Cu2Al2Se3S (C2) was studied in rev-vdW-DF2 (remark: doubtful: it includes the strain energy of another functional's geometry), where its alloy formation enthalpy from the I4̄2d parent compounds CuAlSe₂ and CuAlS₂ equals 4.336 meV atom⁻¹. Within r²SCAN+SOC, Cu2Al2SeS3 (C2) is found to have an alloy formation enthalpy from the I4̄2d parent compounds CuAlSe₂ and CuAlS₂ of 5.345 meV atom⁻¹.